DFT results

Q: What does HSE06 on r²SCAN geometries give for a Zn atom (bonded to 4 O; 2.78 Å from the defect) at an O vacancy (charge 0; the missing O was bonded to 1 Ga and 2 Zn; nearest metals Ga at 1.5 Å, Zn at 1.7 Å, Zn at 2.8 Å, In at 3.1 Å and Ga at 3.6 Å) in low-density a-InGaZnO4 model with ρ = 4.75 g·cm⁻³ (remark: such values missed their lab check; a learned potential made the glass)?
A: The ⁶⁷Zn C_Q is 27.4 MHz.